Simulation summary

TlSr3RhO6 (R-3c) was studied in DFT (r2SCAN), where its E above hull equals 0.0 meV atom⁻¹, its cohesive energy (E_coh) equals 4.88 eV/atom, its density equals 7.04 g/cm^3 and its formation energy with SOC equals -2.151 eV/atom.